orthorhombic GeS$_{2}$ / PBEsol / calculated E$_{gap}$: 2.3 eV [experiment: GeS2 (phase not stated): band gap 3.4 eV]